First-principles data

* clean tungsten (110) surface, reaction ZrCp(NMe2)3 → C11H22N3Zr* + H* (by C-H scission; ZrCp(NMe2)3 = (cyclopentadienyl)tris(dimethylamido)zirconium) at a full inhibitor layer of aniline (bound by aniline → C6H6N* + ½ H2; 2.0 per nm²), 1.48 nm² cell: r²SCAN+rVV10 interatomic distance between the reacting carbon and hydrogen atoms at the transition state 1.42 angstrom, interatomic distance between the reacting hydrogen and tungsten atoms at the transition state 1.85 angstrom, interatomic distance between the reacting carbon and tungsten atoms at the transition state 2.32 angstrom
* clean ruthenium (0001) surface, reaction Ru(tmm)(CO)3 → C7H5O3Ru* + H* (by C-H scission; Ru(tmm)(CO)3 = tricarbonyl(trimethylenemethane)ruthenium) at a full inhibitor layer of ethanethiol (bound by EtSH → C2H5S* + ½ H2; 6.3 per nm²), 1.57 nm² cell: r²SCAN+rVV10 (remark: the inhibitors move aside, over an unknown barrier) interatomic distance between the reacting carbon and hydrogen atoms at the transition state 1.62 angstrom, interatomic distance between the reacting hydrogen and ruthenium atoms at the transition state 1.65 angstrom, interatomic distance between the reacting carbon and ruthenium atoms at the transition state 2.17 angstrom